- La2GaN3 (C2/c, monoclinic), evaluated at temperature T = 300 K: r²SCAN phonon frequency below which 50% of the heat is carried for a grain size of 100 nm 63 cm⁻¹, phonon frequency below which 90% of the heat is carried for a grain size of 100 nm 269 cm⁻¹
- Ga7Se10 (R32, rhombohedral), holes in the valence band: r2SCAN+SOC (remark: The holes are so heavy that they may hop rather than move in bands, which the calculation assumes) 900 K Seebeck coefficient when doped to 1e+18 carriers per cubic centimeter 756 μV K⁻¹, 900 K Seebeck coefficient when doped to 1e+19 carriers per cubic centimeter 557 μV K⁻¹, 900 K Seebeck coefficient when doped to 1e+20 carriers per cubic centimeter 359 μV K⁻¹, 900 K Seebeck coefficient when doped to 1e+21 carriers per cubic centimeter 164 μV K⁻¹